Ga on the Li site (Ga_Li) (site 2 of 2) in hexagonal Au₃Ag₃Li₂ [P6̄m2] (x_Ga = 25%) was studied in GGA-PBE (remark: doubtful: the k-mesh, or the interpolation on it, may be too coarse), where its density of states within about 0.4 eV of the Fermi level equals 0.303 states/eV per atom.